Computed values

With HSE06 on r²SCAN geometries, we obtain for Ge on C's site at the 90° Shockley partial in C in Fd-3m (Burgers vector 1/6⟨112⟩, line along ⟨110⟩, glide plane (111), core structure: glide set, with the double-period reconstruction, one defect per 10.1 Å of line) (remark: the same calculation in r2SCAN missed its lab check in Si) a binding energy to the dislocation (positive = attractive) at a Fermi level 0.01 eV above the VBM of 3.23 eV and a binding energy to the dislocation (positive = attractive) at a Fermi level 4.81 eV above the VBM of 3.91 eV.

With r²SCAN, we obtain for substitutional Mg on the Si site at the Si core of a Lomer dislocation in SiC in F-43m (Burgers vector 1/2⟨110⟩, line along ⟨110⟩, glide plane (001), core structure: 5/7 ring, one defect per 12.3 Å of line) (remark: this method missed its lab check in Si; the crystal between the cell's cores is strongly sheared) a binding energy to the dislocation (positive = attractive) at a Fermi level 0.34 eV above the VBM of 1.97 eV and a binding energy to the dislocation (positive = attractive) at a Fermi level 1.66 eV above the VBM of 1.67 eV.

Calculations on substitutional Te on the Sb site at the Sb-core 90° Shockley partial in AlSb in F-43m (Burgers vector 1/6⟨112⟩, line along ⟨110⟩, glide plane (111), core structure: glide set, with the double-period reconstruction, one defect per 17.5 Å of line) with HSE06 on r²SCAN geometries (remark: the same calculation in r2SCAN missed its lab check in Si; the core shifts or is rebuilt, so it depends on the defects' spacing; includes the potential of a charged line, which depends on the cell) yield a segregation energy from the bulk (charge state +1) to the dislocation core (charge state -2), Fermi level at mid-gap, sign chosen so that positive means attraction of 0.85 eV and a binding energy to the dislocation in charge state +1 (positive = attractive) of -0.11 eV.

With dielectric-dependent r²SCAN hybrid on r²SCAN geometries, we obtain for O on As's site at the Ga core of the perfect 60° dislocation in GaAs in F-43m (Burgers vector 1/2⟨110⟩, line along ⟨110⟩, glide plane (111), core structure: glide set, with a 5/7 ring and a single period, one defect per 16.0 Å of line) (remark: the same calculation in r2SCAN missed its lab check in Si; includes the potential of a charged line, which depends on the cell) a segregation energy from the bulk (charge state +1) to the dislocation core (charge state -1), Fermi level at mid-gap, sign chosen so that positive means attraction of 1.62 eV.

With r²SCAN, we obtain for In on P's site at the In core of the 30° Shockley partial in InP in F-43m (Burgers vector 1/6⟨112⟩, line along ⟨110⟩, glide plane (111), core structure: glide set, with its core atoms paired along the line, one defect per 16.7 Å of line) (remark: this method missed its lab check in Si) a binding energy to the dislocation in charge state 0 (positive = attractive) of 1.19 eV.

Calculations on Si-site Cr impurity at the 90-degree Shockley partial dislocation in Si in Fd-3m (Burgers vector 1/6⟨112⟩, line along ⟨110⟩, glide plane (111), core structure: glide set, with the single-period reconstruction, one defect per 15.4 Å of line) with HSE06 on r²SCAN geometries (remark: the same calculation in r2SCAN missed its lab check) yield a binding energy to the dislocation (positive = attractive) at a Fermi level 0.1 eV above the VBM of 1.13 eV and a binding energy to the dislocation (positive = attractive) at a Fermi level 0.98 eV above the VBM of 1.58 eV.

Calculations on Mn on Al's site at the As core of the perfect 60° dislocation in AlAs in F-43m (Burgers vector 1/2⟨110⟩, line along ⟨110⟩, glide plane (111), core structure: glide set, with a 5/7 ring and a single period, one defect per 16.1 Å of line) with HSE06 on r²SCAN geometries (remark: the same calculation in r2SCAN missed its lab check in Si; includes the potential of a charged line, which depends on the cell) yield a segregation energy from the bulk (charge state -1) to the dislocation core (charge state +1), Fermi level at mid-gap, sign chosen so that positive means attraction of 0.51 eV, a binding energy to the dislocation in charge state +1 (positive = attractive) of 2.22 eV and a binding energy to the dislocation in charge state -1 (positive = attractive) of 0.48 eV.

Calculations on Y on Ta's site at the 1/2⟨111⟩ 71° mixed dislocation in Ta in Im-3m (Burgers vector 1/2⟨111⟩, line along ⟨111⟩, glide plane (110), one defect per 8.5 Å of line) with r²SCAN on PBEsol geometries (remark: this method missed its lab check) yield a defect–dislocation binding energy, positive for attraction of 1.13 eV.

Calculations on N interstitial at the 1/3⟨11-20⟩{1-100} edge dislocation in Zr in P63/mmc (b = 1/3⟨11-20⟩, ξ ∥ [0001], gliding on (1-100), periodic images of the defect 10.2 Å apart along the line) with r²SCAN on PBEsol geometries (remark: this method missed its lab check in other metals) yield a defect–dislocation binding energy, positive for attraction of 0.11 eV.

Calculations on Ni on Ge's site at the perfect screw dislocation in Ge in Fd-3m (Burgers vector 1/2⟨110⟩, line along ⟨110⟩, core structure: glide set, reconstructed with a double period, one defect per 16.1 Å of line) with r²SCAN (remark: this method missed its lab check in Si; the clean dislocation would itself be charged) yield a binding energy to the dislocation in charge state -1 (positive = attractive) of 0.95 eV.

With HSE06 on r²SCAN geometries, we obtain for Si on P's site at the Ga core of the Lomer edge dislocation in GaP in F-43m (Burgers vector 1/2⟨110⟩, line along ⟨110⟩, glide plane (001), core structure: 5/7 ring, one defect per 15.4 Å of line) (remark: the same calculation in r2SCAN missed its lab check in Si; includes the potential of a charged line, which depends on the cell; the crystal between the cell's cores is strongly sheared) a binding energy to the dislocation in charge state -1 (positive = attractive) of 0.55 eV.

With RPBE on PBEsol geometries, we obtain for Mg_W at a ⟨100⟩-type edge dislocation in W in Im-3m (b = ⟨100⟩, line direction ⟨011⟩, slip plane (011), defect spacing of 8.9 Å along the line) (remark: the same calculation in r2SCAN missed its lab check) a defect–dislocation binding energy, positive for attraction of 1.10 eV.

Calculations on Ag_i at the 30° Zn-core Shockley partial in ZnS in F-43m (Burgers vector 1/6⟨112⟩, line along ⟨110⟩, glide plane (111), core structure: glide set, unreconstructed, one defect per 15.2 Å of line) with r²SCAN (remark: this method missed its lab check in Si) yield a binding energy to the dislocation in charge state 0 (positive = attractive) of 1.65 eV.

Calculations on P_N at the perfect basal screw dislocation in GaN in P63mc (Burgers vector 1/3⟨11-20⟩, line along ⟨11-20⟩, core structure: shuffle set, in the middle of a six-membered ring, one defect per 12.7 Å of line) with r²SCAN (remark: this method missed its lab check in Si) yield a binding energy to the dislocation (positive = attractive) at a Fermi level 0.16 eV above the VBM of 2.13 eV and a binding energy to the dislocation (positive = attractive) at a Fermi level 2.15 eV above the VBM of 1.05 eV.

Calculations on substitutional C on the Sb site at the Sb-core 90° Shockley partial in GaSb in F-43m (Burgers vector 1/6⟨112⟩, line along ⟨110⟩, glide plane (111), core structure: glide set, with the double-period reconstruction, one defect per 17.3 Å of line) with HSE06 on r²SCAN geometries (remark: the same calculation in r2SCAN missed its lab check in Si; includes the potential of a charged line, which depends on the cell; an electronic state is unsure) yield a binding energy to the dislocation (positive = attractive) at a Fermi level 0.1 eV above the VBM of 0.98 eV and a binding energy to the dislocation (positive = attractive) at a Fermi level 0.58 eV above the VBM of 0.98 eV.

With PBEsol, we obtain for P_Nb at the 1/2⟨111⟩ screw dislocation in Nb in Im-3m (b = 1/2⟨111⟩, line direction ⟨111⟩, defect spacing of 8.5 Å along the line) (remark: the same calculation in r2SCAN missed its lab check in other metals) a defect–dislocation binding energy, positive for attraction of 0.51 eV.

Calculations on substitutional O on the As site at the As-core 30° Shockley partial in BAs in F-43m (Burgers vector 1/6⟨112⟩, line along ⟨110⟩, glide plane (111), core structure: glide set, with its core atoms paired along the line, one defect per 13.5 Å of line) with dielectric-dependent r²SCAN hybrid on r²SCAN geometries (remark: the same calculation in r2SCAN missed its lab check in Si; includes the potential of a charged line, which depends on the cell; an electronic state is unsure) yield a segregation energy from the bulk (charge state 0) to the dislocation core (charge state -1), Fermi level at mid-gap, sign chosen so that positive means attraction of 2.71 eV.